Simulation summary

Within HSE06, the (010) surface plane of Au$_{2}$GeBi$_{2}$ (space group P$\bar{1}$) (slab thickness = 6.0 Å) (remark: doubtful) is found to have an electronic DOS in a window of about ±0.2 eV centered on the Fermi energy of 0.403 states/eV per atom.
Within rVV10, SrIr$_{2}$Ge$_{2}$ (space group I4/mmm) is found to have an electronic DOS in a window of about ±0.2 eV centered on the Fermi energy of 0.263 states/eV per atom.
The (110) surface plane of Ti$_{4}$AgZn (space group P4/mmm) (slab thickness = 8.3 Å) was studied in PBEsol, where its electronic DOS in a window of about ±0.2 eV centered on the Fermi energy equals 1.602 states/eV per atom.
Within WC, the (100) surface plane of CoNi$_{2}$Al$_{4}$ (space group C2/m) (slab thickness = 4.4 Å) is found to have an electronic DOS in a window of about ±0.2 eV centered on the Fermi energy of 0.455 states/eV per atom.